At the PET-MAD-S 1.6 (machine-learned potential) level, Pt3Ge [C2/m] shows an average volume per atom of 15.5 A^3/atom.